DFT results

When the reaction Ti(NMe2)4 → Ti(NMe2)3* + NMe2* (dissociative adsorption) on bare InP(110) surface (1.47 nm² cell) is calculated with r2SCAN+rVV10 (remark: the saddle covers only a later part of the step; the saddle may be that of another motion), the zero-point correction to E_a from the adsorbed state is 0.00 eV and the zero-point energy correction to the transition-state energy relative to the separated reactants is 0.02 eV. When the reaction Si-H* + La(iPrCp)3 → Si-La(iPrCp)2* + iPrCpH (ligand exchange on a hydrogen-ended surface) on 2×1-reconstructed Si(100) surface with each dimer atom capped by a single hydrogen atom (1.18 nm² cell) is calculated with r2SCAN+rVV10 (remark: crowded by its periodic images), the ΔE_ZPE for the forward barrier from the adsorbed state is -0.07 eV and the zero-point energy correction to the transition-state energy relative to the separated reactants is -0.07 eV. When the reaction O-ZnEt* + H2O → O-Zn(OH)* + C2H6 (co-reactant's ligand exchange; following O-H* + ZnEt2 → O-ZnEt* + C2H6; the grafted Zn is bonded to one O and two OH of the surface) on hydroxylated α-Al2O3(0001), with 15.3 bridging OH per nm² (1.37 nm² cell) is calculated with r2SCAN+rVV10 (remark: the reference surface relaxed to a lower form), the ΔE_ZPE for the forward barrier from the adsorbed state is -0.14 eV, the zero-point energy correction to the transition-state energy relative to the separated reactants is -0.05 eV, the vibrational zero-point contribution to the adsorption energy ΔE_ads in the pre-reaction complex is 0.09 eV and the ZPE correction to the reaction energy from separated reactants to separated products is 0.06 eV. When the ligand transfer F* + B(NMe2)3 → NMe2* + BF(NMe2)2, which hands NMe2 to a top Ga atom (originally bonded to 3 F and 2 O) on fluorinated β-Ga2O3(010), with 11.6 F per nm² (1.37 nm² cell) is calculated with r2SCAN+rVV10 (remark: the surface is metastable, as it has a lower form), the zero-point vibrational energy correction to the barrier from the adsorbed state is -0.01 eV, the zero-point energy correction to the transition-state energy, relative to the separated reactants is -0.02 eV, the ZPE contribution to the adsorption energy of the unreacted adsorbed state is 0 eV and the ZPE correction to the reaction energy (separated reactants → separated products) is 0.00 eV. We ran r2SCAN+rVV10 on the reaction Ta-N-H* + AlCl3 → Ta-N-AlCl2* + HCl (next cycle's ligand exchange; following N-H* + TaCl5 → N-TaCl4* + HCl and then N-TaCl4* + NH3 → N-TaCl3(NH2)* + HCl and then N-TaCl3(NH2)* + NH3 → N-TaCl2(NH2)2* + HCl and then N-TaCl2(NH2)2* + NH3 → N-TaCl(NH2)3* + HCl and then N-TaCl(NH2)3* + NH3 → N-Ta(NH2)4* + HCl; the grafted Ta is bonded to one NH of the surface) on β-Si3N4(0001) with NH2 at 6.0 × 10¹⁴ cm⁻² and NH at 6.0 × 10¹⁴ cm⁻² (1.50 nm² cell) and found that its zero-point correction to the activation barrier (from an intermediate) is -0.14 eV, its zero-point energy correction to the transition-state energy relative to the separated reactants is -0.06 eV, its vibrational zero-point contribution to the adsorption energy ΔE_ads in the pre-reaction complex is 0.03 eV and its ZPE correction to the reaction energy from separated reactants to separated products is -0.10 eV. We ran r2SCAN+rVV10 on the reaction SiH2(g) + Cl* → SiH2Cl* (insertion in a surface bond) at a surface Ge atom on chlorine-terminated Ge(001)-2×1 surface (2.56 nm² cell) (remark: other bonds change too) and found that its ZPE correction to the activation barrier, measured from the start of the path is -0.02 eV. When the etch step (*C)2Si(OH)2 + H2O(g) + H2O(g) → (*C)Si(OH)3 + *CH + H2O(g) (H2O breaking the Si-C back bond, with a second H2O as the proton's relay; once the site has reacted with 1 H2O) on 4H-SiC(0001), with one H on each top Si atom (0.98 nm² cell) is calculated with r2SCAN+rVV10 (remark: on the hexagonally stacked one of this polytype's two terraces), the ZPE(TS) − ZPE(adsorbed reactant) is -0.03 eV, the ZPE correction to the transition-state energy relative to the separated reactants is 0.16 eV, the ZPE contribution to E_coads of both molecules before reaction is 0.19 eV and the ZPE correction to the reaction energy (separated reactants → separated products) is 0.09 eV. We ran r2SCAN+rVV10 on the reaction In-O-H* + ZrCl4 → In-O-ZrCl3* + HCl (next cycle's ligand exchange; following O-H* + InMe3 → O-InMe2* + CH4 and then O-InMe2* + H2O → O-InMe(OH)* + CH4 and then O-InMe(OH)* + H2O → O-In(OH)2* + CH4; the grafted In is bonded to one O and one OH of the surface) on (101) face of α-cristobalite (SiO2) bearing 4.9 single silanols (≡Si–OH) per square nanometre (1.63 nm² cell) (remark: the starting surface has a lower form) and found that its ΔE_ZPE for the forward barrier from the adsorbed state is -0.11 eV, its zero-point energy correction to the transition-state energy relative to the separated reactants is -0.07 eV, its vibrational zero-point contribution to the adsorption energy ΔE_ads in the pre-reaction complex is 0.04 eV and its ZPE correction to the reaction energy from separated reactants to separated products is -0.10 eV. We ran r2SCAN+rVV10 on the etch step (*Cl)(*SbCl)GaCl2 → the surface without it + GaCl3(g) (GaCl3 leaving; once the site has reacted with 3 Cl2) on bare GaSb(110) surface (1.58 nm² cell) (remark: it's only for a move to another site; other bonds change too; the saddle may be that of another motion) and found that its zero-point correction to the activation barrier (from an intermediate) is -0.01 eV. We ran r2SCAN+rVV10 on the etch step CF4(g) → CF3 (on 1 O and 1 Sr) + F (on 4 Sr and 1 Ti), with the surface's Ti-O, Sr-O and Sr-O parted (CF4 breaking its C-F bond) on SrO termination of the clean tetragonal SrTiO3(001) surface (1.21 nm² cell) and found that its zero-point vibrational energy correction to the barrier from the adsorbed state is -0.08 eV, its zero-point energy correction to the transition-state energy, relative to the separated reactants is -0.07 eV, its ZPE contribution to the adsorption energy of the unreacted adsorbed state is 0.02 eV and its reaction ZPE change, ΔZPE_rxn (product minus separated reactants) is -0.01 eV. When the reaction O-H* + Ta(NMe2)5 → O-Ta(NMe2)4* + HNMe2 (first ligand exchange) on hydroxylated hexagonal La2O3(0001), with 10.0 OH per nm² (1.20 nm² cell) is calculated with r2SCAN+rVV10, the zero-point correction to E_a from the adsorbed state is -0.10 eV, the zero-point energy correction to the transition-state energy relative to the separated reactants is -0.07 eV, the change in the pre-reaction adsorption energy on including ZPE is 0.03 eV and the ZPE correction to the reaction energy, separated reactants → separated products is 0.03 eV. When the reaction O-H* + (O)2SiCl2* → (O)3SiCl* + HCl (later ligand exchange; following O-H* + SiCl4 → O-SiCl3* + HCl and then O-H* + O-SiCl3* → (O)2SiCl2* + HCl; the grafted Si is bonded to three O of the surface) on hydroxylated m-HfO2(001) slab carrying 7.6 bridging OH groups per square nanometre (1.06 nm² cell) is calculated with r2SCAN+rVV10 (remark: the saddle covers only part of the step; the saddle may be that of another motion), the ΔE_ZPE for the activation barrier is -0.10 eV. When the reaction InMe3 → InMe2* + Me* (dissociative adsorption) on uncovered Ta(110) surface (1.23 nm² cell) is calculated with r2SCAN+rVV10, the zero-point correction to E_a from the adsorbed state is -0.02 eV, the zero-point energy correction to the transition-state energy relative to the separated reactants is -0.07 eV, the change in the pre-reaction adsorption energy on including ZPE is -0.06 eV and the difference in zero-point energy between the product and the separated reactants (product minus reactants) is -0.05 eV. We ran r2SCAN+rVV10 on the etch step *NH2 + *NH → *N + NH3(g) (NH3 forming from NH2 and a neighbouring NH; once the site has reacted with 3 HBr) on pristine β-Mo2N(001) (1.44 nm² cell) (remark: other bonds change too; r2SCAN+rVV10's magnetism here may be an artefact; the initial surface may have a lower form; the surface is metastable, as it has a lower form) and found that its change in zero-point energy from initial state to transition state is -0.16 eV.